First-principles data

C₈H₉F₈N₄NiP (C2/c); r2SCAN+rVV10; volume: 9.2 Å³/atom
Ce₂UOs₃ intermetallic (R3̄m); r2SCAN; absorption of a small sphere in water (400 to 700 nm): 8.0 μm²/μm³; absorption of a small sphere in water (700 to 1350 nm): 3.6 μm²/μm³
C₁₀H₁₀F₂N₆O₆ (P2₁/c); r2SCAN+rVV10; energy above hull: 161 meV/atom; cohesive energy: 4.95 eV/atom; density: 1.91 g/cm³
SrCaB₅O₉Cl·H₂O (P1); r2SCAN; gap slope with pressure: 67.9 meV/GPa; calculated gap slope with log volume: -5.57 eV; calculated least direct gap slope with log volume: -5.36 eV; hydrostatic bulk modulus: 82.1 GPa
CeOF (P4/nmm); HSE06; calculated least direct gap: 3.91 eV
Mg6InBi5 (P-1); r2SCAN+rVV10; electrons per atom (filled shells, Bi 6p): 4.2; band centre from the Fermi level (filled shells, Bi 6p): -2.42 eV
cerium protactinium cobalt phosphide CePaCo₂P₂ (P3̄m1); r2SCAN; plasma frequency: 1.33 eV; rms Fermi velocity: 1.76 ×10⁵ m/s; resistivity times mean free path: 54.7 ×10⁻¹⁶ Ω m²; lowest plasma frequency: 1.32 eV; highest plasma frequency: 1.33 eV; resistivity times mean free path along best axis: 51.0 ×10⁻¹⁶ Ω m²
calcium tantalum oxide CaTa₄O₈ (Cm); r2SCAN; resistivity times mean free path along worst axis: 105 ×10⁻¹⁶ Ω m²
TiV2Te6 (P-1); r2SCAN+rVV10; log moment slope with log volume: 0.34; hydrostatic bulk modulus: 27.7 GPa
Na₂ZnGeS₄ (I4̄); r2SCAN; gap slope with pressure: 41.4 meV/GPa; calculated gap slope with log volume: -1.30 eV; calculated least direct gap slope with log volume: -1.30 eV; hydrostatic bulk modulus: 31.3 GPa
lithium neptunium chloride LiNpCl₅ (C2/c); r2SCAN+rVV10; effective density of valence states at 300 K: 2.2e+20 per cm³; distance to the next valence band of its spin: 0.00 eV; distance to the valence top of the other spin: 1.07 eV
CaAl₁₂ intermetallic (I4/mmm); r2SCAN; states at the Fermi level per eV per atom of its element (Ca 3d): 0.34; states at the Fermi level per eV per atom of its element (Al 3p): 0.25